Simulation summary

At the r2SCAN0 level, Li2HfNb6O11 [P-3m1] shows an E$_{f}$ of -2.72 eV atom⁻¹.